Computed values

Q: What does r2SCAN shifted to the HSE06 gap give for Ba(AsF6)F [P-1, triclinic]?
A: The refractive index at 589 nm (at 22° from b) is 1.47, the refractive index at 589 nm (at 48° from a) is 1.49 and the refractive index at 589 nm (at 42° from a) is 1.50.

Task: estimate the r2SCAN+U shifted to the HSE06 gap result for Mg14ZnCoO16 [Pmmm].
Answer: refractive index at 589 nm (along a) 1.75, refractive index at 589 nm (along b) 1.74 and refractive index at 589 nm (along c) 1.73

Q: What does r2SCAN shifted to the HSE06 gap give for Li6CuO4 [P4_2/nmc, tetragonal]?
A: The refractive index at 589 nm (across c) is 1.78 and the refractive index at 589 nm (along c) is 1.71.

Q: What does r2SCAN shifted to the HSE06 gap give for RbLiNd2Mo4O16 [C2/c]?
A: The refractive index at 589 nm (along b) is 2.07, the refractive index at 589 nm (at 29° from c) is 2.08 and the refractive index at 589 nm (at 32° from a) is 2.11.

Q: What does r2SCAN+rVV10 shifted to the HSE06 gap give for Fr5CuO2Te [P4/mmm]?
A: The refractive index at 589 nm (across c) is 2.04 and the refractive index at 589 nm (along c) is 2.08.

Task: estimate the r2SCAN+rVV10 shifted to the HSE06 gap result for Fr4HgSb2 [R-3m, rhombohedral].
Answer: refractive index at 589 nm (across c) 2.82 and refractive index at 589 nm (along c) 4.20

Q: What does r2SCAN shifted to the HSE06 gap give for Tl2TiW3O12 [R-3m, rhombohedral]?
A: The refractive index at 589 nm (across c) is 2.41 and the refractive index at 589 nm (along c) is 2.52.

Q: What does r2SCAN shifted to the HSE06 gap give for Na2SrOsO6 [P21/c]?
A: The refractive index at 589 nm (at 16° from c) is 2.68, the refractive index at 589 nm (along b) is 2.73 and the refractive index at 589 nm (at 50° from a) is 2.78.

Task: estimate the r2SCAN shifted to the HSE06 gap result for Pb2FePaO8 [Cmmm, orthorhombic].
Answer: refractive index at 589 nm (along a) 2.32, refractive index at 589 nm (along b) 2.53 and refractive index at 589 nm (along c) 2.47

Q: What does r2SCAN shifted to the HSE06 gap give for Na3InCr2S6 [C2/m, monoclinic]?
A: The refractive index at 589 nm (perpendicular to the ab plane) is 2.48, the refractive index at 589 nm (along b) is 2.78 and the refractive index at 589 nm (along a) is 2.79.

Q: What does r2SCAN+rVV10 shifted to the HSE06 gap give for PdRuCl6 [C2/m, monoclinic]?
A: The refractive index at 589 nm (at 5° from b) is 2.50, the refractive index at 589 nm (at 3° from c) is 2.65 and the refractive index at 589 nm (nearly perpendicular to the bc plane) is 2.97.

Q: What does r2SCAN shifted to the HSE06 gap give for LiSb(BO3)2 [P21/c]?
A: The refractive index at 589 nm (along b) is 1.71, the refractive index at 589 nm (at 13° from a) is 1.76 and the refractive index at 589 nm (at 15° from c) is 1.78.

Q: What does r2SCAN shifted to the HSE06 gap give for BaCa2MgSi2O8 [P-3m1, trigonal]?
A: The refractive index at 589 nm (across c) is 1.75 and the refractive index at 589 nm (along c) is 1.80.

Q: What does r2SCAN shifted to the HSE06 gap give for CsB3O5 [P2_12_12_1, orthorhombic]?
A: The refractive index at 589 nm (along a) is 1.57, the refractive index at 589 nm (along b) is 1.60 and the refractive index at 589 nm (along c) is 1.56.

Q: What does r2SCAN shifted to the HSE06 gap give for Pb5Ge3O11 [P-6]?
A: The refractive index at 589 nm (across c) is 2.12 and the refractive index at 589 nm (along c) is 2.14.
Experiment gives Pb5Ge3O11 (P3) a refractive index of 2.116 (single crystal, at 633 nm, in the basal plane) and a refractive index of 2.142 (mean index).

Q: What does r2SCAN+rVV10 shifted to the HSE06 gap give for EuGa2Se2S2 [Cccm]?
A: The refractive index at 589 nm (along a) is 2.58, the refractive index at 589 nm (along b) is 2.36 and the refractive index at 589 nm (along c) is 2.48.